Simulation summary

| crystal | symmetry | case | method | remark | result | measured |
|---|---|---|---|---|---|---|
| Cr3Si-type Mo3Pt | - | - | PBEsol | - | density of states within about 0.4 eV of the Fermi level 0.994 states/eV per atom | - |
| InAlTe3 | R3m, rhombohedral | Ge_Al center, 1/7 substitution | LDA | - | density of states within about 0.4 eV of the Fermi level 0.333 states/eV per atom | - |
| WMo4N5 | P-6m2, hexagonal | V_Mo (q = 0) center (site 1 of 2), relative to the pure elements, supercell of 40 atoms | SOGGA | doubtful: it includes the strain energy of another functional's geometry | formation energy 0.45 eV | - |
| Ca4H3F5 | P-43m | - | PBEsol+D3 | - | bulk modulus 69 GPa | - |
| Al2BPAs2 | P3m1, trigonal | Zn_Al center (next to 3 As and 1 P), 1/8 substitution | LDA | doubtful | substitution energy 0.84 eV | - |
| Rb2NaTiF6 | Fm-3m | - | r2SCAN+D3(BJ) | - | spin polarisation near the Fermi level 100 %; largest spin moment on one atom 0.784 μB | - |
| K4MgCdSn2(11-20) | P-6m2, hexagonal | thickness t = 13.0 Å | PBEsol | - | surface energy 0.37 J/m2 | - |
| Sc5InN6 | Pmmm, orthorhombic | V_N (q = 0) center (site 2 of 4), 24-atom supercell | vdW-DF3-opt2 | - | computed gap between filled and empty levels 0.000 eV | - |
| ScAl2(11-20) | P6/mmm, hexagonal | thickness t = 8.9 Å | HSE06 | - | work function 4.18 eV | - |
| ZnSe(11-20) | R3m, rhombohedral | thickness t = 8.0 Å | HSE06 | - | surface energy 0.33 J/m2 | ZnSe (F-43m): surface energy = 0.6 J/m² ((110) face, fracture energy, fracture experiments) |
| ZrTiSnS6 | P3m1, trigonal | Sn_i (q = 0) center, 36-atom supercell | HSE06+D3(BJ) | doubtful | net spin moment of the cell 0.500 μB; largest spin moment on one atom 0.065 μB | - |
| BaCoSi2 | Pmmn | Ca substituting for Ba, 1 in 8 | PBEsol | - | density of states within about 0.4 eV of the Fermi level 0.542 states/eV per atom | - |
| SrMg6Au4 | P-6m2, hexagonal | O_i (q = 0) center, relative to the pure elements, supercell of 33 atoms | PBEsol+D3(BJ) | doubtful: it includes the strain energy of another functional's geometry | formation energy -3.48 eV | - |
| NiF3 | R-3, rhombohedral | - | HSE06 | - | largest spin moment on one atom 1.555 μB | - |
| CsTlCu2Cl4 | I222 | - | r2SCAN | - | volume 30.7 Å³/atom | - |
| scheelite-type LiLuF4(001) | - | thickness t = 10.5 Å | HSE06 | - | mean distance to the nearest neighbour 1.957 Å; distance between the film's outermost nuclei 9.778 Å; shortest distance between two atoms 1.885 Å | - |
| Y2RhPd(110) | Fm-3m, cubic | thickness t = 9.7 Å | mBEEF | doubtful: it includes the strain energy of another functional's geometry | surface energy 1.10 J/m2 | - |
| 6H-SiC | P63mc, hexagonal | Be_Si center (site 3 of 3), 1/24 substitution | PET-OMat-S (machine-learned potential) | - | substitution energy 3.27 eV | - |
| Ga6P4AsSb | Pm | Te substituting for As, 1 in 4 | HSE06 | doubtful: it includes the strain energy of another functional's geometry | substitution energy 1.43 eV | - |
| MgAg2SiTe4 | I-42m | (100) surface, 9.4 Å film | HSE06 | - | mean distance to the nearest neighbour 2.590 Å; distance between the film's outermost nuclei 9.669 Å; shortest distance between two atoms 2.468 Å | - |
| Ga3Al5As4Sb4 | R3m, rhombohedral | Si_Sb center (site 4 of 4), 1/12 substitution | r2SCAN+rVV10 | doubtful: it includes the strain energy of another functional's geometry | substitution energy 1.08 eV | - |
| Hf2Nb2S7Te | Cm | N substituting for S (site 2 of 7), 1 in 14 | PBEsol+DMFT | - | largest lasting moment of a d shell in the paramagnet 0.245 μB; largest instantaneous moment of a d shell 1.692 μB | - |
| AgSeO3 | P21/m | - | r2SCAN+D3(BJ) | - | mean spacing of the layers 7.313 Å | - |
| ScZrN2(110) | P4/mmm, tetragonal | thickness t = 6.8 Å | HSE06 | - | density of states within about 0.2 eV of the Fermi level 0.172 states/eV per atom | - |
| Sn4Se3S | Cm, monoclinic | - | rev-vdW-DF2 | - | median energy of the optical transitions 2.150 eV; energy of mixing from SnSe and SnS in the Cmcm structure 4.195 meV/atom | - |
| Rb2ReCl6 | Fm-3m, cubic | V_Re (q = 0) center, relative to the pure elements, supercell of 36 atoms | r2SCAN | not the ground state | formation energy 7.93 eV | - |
| Zr2AsN | P4/mmm | - | r2SCAN | - | volume 16.5 Å³/atom | - |
| HfV3In2C2 | P3m1 | Mo substituting for V (site 3 of 3), 1 in 12 | r2SCAN | - | substitution energy 0.60 eV | - |
| CoPt2Ni3(010) | Cm, monoclinic | thickness t = 3.9 Å | r2SCAN | - | mean distance to the nearest neighbour 2.432 Å; distance between the film's outermost nuclei 2.733 Å; shortest distance between two atoms 2.314 Å | - |
| NbW2Mo8(001) | C2/m, monoclinic | thickness t = 11.9 Å | HSE06 | - | density of states within about 0.2 eV of the Fermi level 0.492 states/eV per atom | - |
| Zr4RhGe | I422, tetragonal | Sn_Ge center, 1/4 substitution | PET-OMat-S (machine-learned potential) | - | substitution energy 1.15 eV | - |
| Sc2ZnGa | Fm-3m | - | r2SCAN | - | lattice constant a 6.665 Å; density 5.048 g/cm³; mean distance to the nearest neighbour 2.886 Å; mean distance from Zn to its 8 nearest neighbours 2.886 Å | - |